Calculated properties

r²SCAN predicts that Ba7 Pd5 in C2/m has a product λ⟨ω²⟩ of EPC constant and mean square phonon frequency of 11.3 meV² and a r2SCAN logarithmically averaged phonon energy ħω_log, with the spin-orbit coupling correction if any of 5.3 meV.